DFT results

GeSi3 in R3m, -0.75% biaxial strain in the (0001) plane
functional: Tersoff (force field)
energy relative to the unstrained cell: 1.524 meV/atom
mean in-plane stress, positive in tension: -1.591 GPa

Ca2NCl in R-3m, -3% uniaxial strain parallel to [0001]
functional: PET-OMAD-S (machine-learned potential)
energy relative to the unstrained cell: 4.962 meV/atom
uniaxial stress, positive in tension: -2.819 GPa

CoIr2 in P-3m1, +1% isotropic strain within the (0001) plane
functional: PET-OMat-S (machine-learned potential)
energy relative to the unstrained cell: 4.988 meV/atom
mean in-plane stress, positive in tension: 5.832 GPa

Ge3Si in P-4m2, -1% uniaxial strain parallel to [001]
functional: GFN1-xTB (tight binding)
energy relative to the unstrained cell: 0.526 meV/atom
uniaxial stress, positive in tension: -0.720 GPa